First-principles data

ZrSi(114) surface (No. 141) | r²SCAN | work function: 3.7 eV
KUS2 (R-3m) | the Hubbard-I limit (on PBEsol, with multiplets scaled as the lanthanides' are) | f ion's valence in the Hubbard-I limit: 3 | energy to bring an electron from the filled bands into the f shell, in the Hubbard-I limit: 5.4 eV
AuVO3 (No. 74), carriers: holes | HSE06 with spin-orbit coupling where it matters, at 300 K | density-of-states mass of the holes in HSE06: 2.09 mₑ
Cs2HgSnTe4 (No. 121) | PBEsol-1/2 | excess of the least direct gap over the band gap in PBEsol-1/2: 0.31 eV
LaCI (C2/m) | r²SCAN | density: 5.20 g/cm³ | cohesive energy: 5.37 eV/atom | states at Fermi level: 0.32 per eV per atom
CaCdSiS4 (No. 40) | r²SCAN+rVV10 | bulk modulus: 46 GPa
MoSiN4 (R3m) | r²SCAN | calculated band gap: 2.0 eV
BaRu2B2 (No. 139) | r²SCAN | bulk modulus: 97 GPa
Sc3TaB6 (No. 38) | r²SCAN | bulk modulus: 199 GPa
InSnSiAs(11-20) surface (No. 160) | r²SCAN+rVV10 | ionization potential: 4.9 eV
Mn4B6O13 (No. 217), temperature: 300, grain: 20 | Boltzmann equation in r²SCAN+U (remark: without scattering by spins) | mean lattice thermal conductivity at 300 K by the Boltzmann equation in r2SCAN+U: 16.71 W/(m K) | lattice thermal conductivity in its worst direction at 300 K by the Boltzmann equation in r2SCAN+U: 16.71 W/(m K) | ratio of the best direction's lattice thermal conductivity to the worst's at 300 K by the Boltzmann equation in r2SCAN+U: 1.00 | mean lattice thermal conductivity in r2SCAN+U at 300 K in grains of 20 nm: 4.5 W/(m K)
AgBr2 (No. 129) | r²SCAN | width of the clear window above the lowest plasmon: 0.85 eV | width of the hyperbolic range of photon energy: 2.36 eV | chroma C*: 46 | lightness L*: 82 | redness a*: -13 | yellowness b*: 44